formula; case; functional; shortest bond from adsorbate C to surface Cu [Å]; largest change in C-C bond length on adsorption [Å]
pyrrole adsorbed on bare Cu(111); molecular adsorption, coverage 1.14 nm⁻²; r2SCAN+rVV10; 2.50; 0.013